Q: What does r²SCAN give for Ti-for-Al substitution at the Σ11 (113)[1-10] STGB of L1₂-ordered Al3Sc (1.81 solute atoms per nm²) (remark: the functionals differ on the solute's moment)?
A: The Ti impurity moment is 1.47 Bohr magnetons.